First-principles data

At the HSE level, AuGaO2 (#194) shows a calculated smallest direct gap of 2.64 eV.
According to vdW-DF3-opt2, LaThTe6 (#38) has a crystal density of 7.46 g/cm³, an energy relative to the most stable decomposition products of -23 meV atom⁻¹ and a DOS(EF) of 0.24 per eV per atom.
According to r²SCAN+rVV10, Li2PdSb (#216) has a mean atomic volume of 15.8 Å³ per atom.
In experiments on CaHPO4 (P-1), the formation enthalpy is -435.2 kcal/mol (298 K). According to r²SCAN, calcium hydrogen phosphate (#9) has an E_f of -2.56 eV/atom.
According to r²SCAN, InO(OH) (Pmn21) has a net magnetization of 0.00 Bohr magnetons per atom.
At the r²SCAN level, double perovskite Ba2ZnMoO6 shows an E_f of -2.59 eV/atom.
According to GGA-PBE, the (101) SrAg2Ge2 surface (#139) has a surface energy per unit area of 0.81 J/m^2.
According to r²SCAN+rVV10, InPb3 (Pm-3m) has a mean atomic volume of 29.4 Å³ per atom.